Calculated properties

* HfO$_2$-on-SiO$_2$ dielectric stack on the (001) surface of silicon, added Sb atom (bonded to 1 O at 2.01 Å and 2 Si at 2.54 to 2.56 Å; 0.3 Å into the Si from the Si/SiO2 interface at the channel's upper face) at a Si dangling bond (backed by two Si and one O) with Sb in place of the Si (charge 0; 0.3 Å into the Si from the Si/SiO2 interface at the channel's upper face) in a stack: r²SCAN ΔSCF on HSE06 geometries (remark: atoms' shifts narrowly missed their lab check; one small model of the interface) difference of the Sb 3d binding energy from that of gaseous SbH3 (the solid's counted from the valence band maximum of Si, and the gas's from the vacuum level) -7.17 eV